Calculated properties

formula & space group & functional & B0 [GPa] \\
\hline
Cu₂RhMg₃ & #164 & PET-OMAD-S (machine-learned potential) & 86 \\
Ru₆W₂Si₃Ge & #107 & PET-OMat-S (machine-learned potential) & 258 \\
ZnRhIrSi & #216 & DFT (PBEsol) & 252 \\
Al₄NiPtRu₂ & #166 & PET-OMat-S (machine-learned potential) & 186 \\
CoFe₆ & #148 & DFT (PBEsol) & 206 \\
Pb₂Sr₂NaB₃N₆ & #69 & hybrid DFT (HSE06) & 79 \\
PtCaGe & #189 & PET-OMat-S (machine-learned potential) & 85 \\
ZnCuLa₂Si₂ & #187 & DFT (PBEsol) & 84 \\
Sn₂SrO₃ & #63 & MACE-MPA-0 (machine-learned potential) & 41 \\
SnCo₃Ta₂ & #194 & DFT (PBEsol) & 234 \\
Cu₂RhTi & #139 & MACE-MPA-0 (machine-learned potential) & 189 \\
Sc₂SbSe & #187 & DFT (PBEsol) & 77 \\
Au₃Pd₂La₃ & #63 & DFT (PBEsol) & 86 \\
Ag3Cu2Al3 & R3m & EAM (force field) & 106 \\
Hg₄CdSe₂Te₃ & #119 & DFT (PBEsol) & 45 \\
AlLa₂Si & #38 & DFT (PBEsol) & 57 \\
AgPdCaSi₂ & #119 & PET-OMAD-S (machine-learned potential) & 99 \\
Zr4SiC2P & P-6m2 & DFT (PBEsol) & 171 \\
Li₃NaH₄Se₄ & #3 & DFT (r2SCAN) & 17 \\
Ti4CN3 & P2/c & MACE-MPA-0 (machine-learned potential) & 275 \\
CaIrZn2 & Cmcm & PET-OMat-S (machine-learned potential) & 44 \\
H4NF & P-43m & hybrid DFT (HSE06) & 48 \\
In₈PAs₇ & #160 & MACE-MPA-0 (machine-learned potential) & 55 \\
NbMoCuAl3 & P63mc & PET-OMat-S (machine-learned potential) & 147 \\
GaIn₂AlTeSeS₂ & #6 & DFT (PBEsol) & 30 \\
PtCoB₂ & #12 & DFT (r2SCAN) & 230 \\
VZn₂AcN₄ & #121 & SevenNet-0 (machine-learned potential) & 121 \\
CdNaP & #216 & DFT (PBEsol) & 51 \\
Pt₂Ca₂SiGe & #4 & DFT (r2SCAN) & 87 \\
AlZnCu₄ & #12 & DFT (PBEsol) & 146 \\
Ti₂Hf₂SSe₇ & #156 & rVV10 & 37 \\
HgRb₂GeSe₄ & #121 & DFT (PBEsol) & 22 \\